α-cristobalite SiO2(101) slab with single (Q3) silanols at a coverage of 4.9 nm⁻², Cl atom (in Cl3HTa; bonded to Ta; Cl-Ta 2.35 Å; one of 2 alike) of the adsorbed product of the step O-TaCl4* + SiH4 → O-TaHCl3* + SiH3Cl (earlier: TaCl5 binds at O-H and loses Cl as HCl), 0.61 nm⁻² coverage; r2SCAN ΔSCF on r2SCAN+rVV10 geometries (remark: not checked against measurements; the product may have lower forms); Cl 2p3/2 core-level shift vs. the mean of the non-equivalent Ta-bonded Cl sites in gaseous TaCl5: -1.07 eV; initial-state part of the Cl 2p3/2 shift (relative to Cl bonded to Ta in gaseous TaCl5, the mean over its unlike such atoms): -0.57 eV; final-state (screening) part of the Cl 2p3/2 shift (relative to Cl bonded to Ta in gaseous TaCl5, the mean over its unlike such atoms): -0.50 eV